Calculations on tetragonal Ga4BP5 in I-4m2 with GGA-PBEsol yield a lowest optical phonon at the zone centre (negative if imaginary) of 79.62 cm⁻¹.
With rigid-ion Morse (force field), we obtain for ZnO (zinc(II) oxide) (-0.5% uniaxial strain along [1-100]) a lowest optical phonon at the zone centre (negative if imaginary) of 109.5 cm⁻¹.
Calculations on rhombohedral Cd3ZnS3Te in R3m with PET-MAD-S 1.6 (machine-learned potential) yield a lowest optical phonon at the zone centre (negative if imaginary) of 48.56 cm⁻¹.
With GGA-PBEsol, we obtain for high-pressure hexagonal lithium carbonate a lowest optical phonon at the zone centre (negative if imaginary) of 147.9 cm⁻¹.
Calculations on R-niobia with PET-OMat-S (machine-learned potential) yield a lowest optical phonon at the zone centre (negative if imaginary) of 117.1 cm⁻¹.
With HSE, we obtain for tetragonal V2Pd in P4/nmm (at 2 GPa) a lowest optical phonon at the zone centre (negative if imaginary) of 76.46 cm⁻¹.
With PET-OMAD-S (machine-learned potential), we obtain for AlB2-type niobium diboride in P6/mmm (+1.6% biaxial strain in the (10-10) plane, other dimensions held) a lowest optical phonon at the zone centre (negative if imaginary) of 373.2 cm⁻¹.
With CHGNet 0.3.0 (machine-learned potential), we obtain for orthorhombic BaCu3O4 in Cmmm (+4.5% uniaxial strain along [001], other dimensions held) a lowest optical phonon at the zone centre (negative if imaginary) of -48.56 cm⁻¹.
Calculations on hexagonal YRuAl in P-62m with HSEsol yield a lowest optical phonon at the zone centre (negative if imaginary) of 93.96 cm⁻¹.
Calculations on tetragonal InCu2PSe4 in I-42m with PET-MAD-S 1.6+D3(BJ) (machine-learned potential) yield a lowest optical phonon at the zone centre (negative if imaginary) of 48.68 cm⁻¹.
Calculations on InGaBi2S2 in Cm with SevenNet-0+D3(BJ) (machine-learned potential) yield a lowest optical phonon at the zone centre (negative if imaginary) of 23.59 cm⁻¹.
With MACE-MPA-0 (machine-learned potential), we obtain for cubic MnFeNiGa in F-43m (at 10 GPa) a lowest optical phonon at the zone centre (negative if imaginary) of 228.8 cm⁻¹.
With r²SCAN, we obtain for trigonal Al3PAs2 in P3m1 (+1% uniaxial strain along [1-100]) a lowest optical phonon at the zone centre (negative if imaginary) of 72.94 cm⁻¹, a mean lattice thermal conductivity at 300 K of 59.88 W/(m K), a lattice thermal conductivity across the c axis at 300 K of 66.94 W/(m K), a lattice thermal conductivity along the c axis at 300 K of 45.76 W/(m K) and a mean lattice thermal conductivity at 300 K with a single isotope of each element of 59.88 W/(m K).
With r²SCAN+D3(BJ), we obtain for TiAs2S6 in R3 a lowest optical phonon at the zone centre (negative if imaginary) of 100.3 cm⁻¹.
With PET-OMat-S (machine-learned potential), we obtain for trigonal MgCdSnS3 in P3m1 a lowest optical phonon at the zone centre (negative if imaginary) of 59.40 cm⁻¹.
With PET-MAD-S 1.6 (machine-learned potential), we obtain for rhombohedral AgSbF6 (silver hexafluoroantimonate(V)) in R-3 (at 3 GPa) a lowest optical phonon at the zone centre (negative if imaginary) of 85.93 cm⁻¹.
With GGA-PBEsol, we obtain for antiperovskite Ti3InN (+1.5% uniaxial strain along [001]) a lowest optical phonon at the zone centre (negative if imaginary) of 168.7 cm⁻¹.
Calculations on rhombohedral ordered Sr0.5Ca0.5F in R-3m with HSE yield a lowest optical phonon at the zone centre (negative if imaginary) of 115.3 cm⁻¹.
Calculations on orthorhombic TaIrAu in Imm2 with SevenNet-0 (machine-learned potential) (remark: doubtful: it relaxed to a cell whose proportions differ from the given one's by over 8%) yield a lowest optical phonon at the zone centre (negative if imaginary) of 67.05 cm⁻¹.
Calculations on trigonal Cu3Ir4Pb2 in P-3m1 with r²SCAN yield a lowest optical phonon at the zone centre (negative if imaginary) of 47.63 cm⁻¹.
Calculations on hexagonal RbScTe2 in P6_3/mmc (+1.6% biaxial strain in the (0001) plane, other dimensions held) with GGA-PBEsol yield a lowest optical phonon at the zone centre (negative if imaginary) of 30.28 cm⁻¹, a mean electronic relative permittivity of 8.149 and a long-wavelength refractive index (mean over directions) of 2.855.
Calculations on tetragonal NaAg4Cl5 in I4/mmm with GGA-PBEsol yield a lowest optical phonon at the zone centre (negative if imaginary) of 20.69 cm⁻¹, a mean electronic relative permittivity of 4.840, a long-wavelength refractive index (mean over directions) of 2.200 and a birefringence (extraordinary less ordinary index) of -0.029.
With HSE, we obtain for CaGe2O5 in P-1 (+2% biaxial strain in the (100) plane, other dimensions held) a lowest optical phonon at the zone centre (negative if imaginary) of 89.71 cm⁻¹.
Calculations on rhombohedral ordered Cd0.5Zn0.5O in R3m with r²SCAN yield a lowest optical phonon at the zone centre (negative if imaginary) of 26.96 cm⁻¹ and a lattice thermal conductivity across the c axis at 300 K of 8.281 W/(m K).
Calculations on orthorhombic CsSnH in Ama2 (+0.75% shear strain between [010] and [100]) with PET-MAD-S 1.6 (machine-learned potential) yield a lowest optical phonon at the zone centre (negative if imaginary) of 32.79 cm⁻¹.
With r²SCAN, we obtain for FrTl2TaO4 in I-42m a lowest optical phonon at the zone centre (negative if imaginary) of -40.99 cm⁻¹.
With PET-OMat-S (machine-learned potential), we obtain for tetragonal AgIn2Sn in P4mm a lowest optical phonon at the zone centre (negative if imaginary) of 22.79 cm⁻¹.
With PET-OMat-S (machine-learned potential), we obtain for tetragonal RuIrGeSi in P4mm a lowest optical phonon at the zone centre (negative if imaginary) of 49.47 cm⁻¹.
With HSE06+D3(BJ), we obtain for monoclinic Al2S3 (aluminium sulphide) in C2/m (-1% biaxial strain in the (001) plane) a lowest optical phonon at the zone centre (negative if imaginary) of 54.27 cm⁻¹.
With HSE, we obtain for orthorhombic Sc2ZrN in Immm a lowest optical phonon at the zone centre (negative if imaginary) of 155.3 cm⁻¹.
Calculations on SnGe4Si in Imm2 (at 1.5 GPa) with GFN1-xTB (tight binding) yield a lowest optical phonon at the zone centre (negative if imaginary) of 34.07 cm⁻¹.
With HSE, we obtain for rhombohedral In3S2 in R-3m (on the lattice of Sc3S2) a lowest optical phonon at the zone centre (negative if imaginary) of 80.21 cm⁻¹.